{"formula": "Fe₁₂CoGe₃", "sg": "Pm3̄m", "xc": "r2SCAN meta-GGA", "site magnetic moment (max.) [Bohr magnetons]": 2.91, "magnetisation μ0M [T]": 2.00, "absolute value of the spin polarization at EF [%]": 50, "magnetic energy difference ΔE = E_other − EFM (lowest-energy other order) [meV per magnetic atom]": 75}